Calculated properties

## SrCuO2 (space group Cmcm), Ba substituting for Sr, 1 in 8
r²SCAN results
electronic density of states near the Fermi level (within about 0.4 eV): 0.168 states/eV per atom